single Ta atom on freestanding pristine monolayer ZrS₂ in the 1T phase / r2SCAN+rVV10 (remark: not checked against measurements) / barrier to pass through the sheet from where it lands: 1.94 eV
wurtzite-type Al₀.₆₇Sc₀.₃₃N with gallium substituted on 16.7% of the cation sites, (0001) film, +3% epitaxial strain, one Al₂₄Sc₁₆Ga₈N₄₈ SQS supercell / r²SCAN (remark: not checked against measurements) / static permittivity perpendicular to c (at fixed strain): 10.38 / static permittivity along c (at fixed strain): 16.07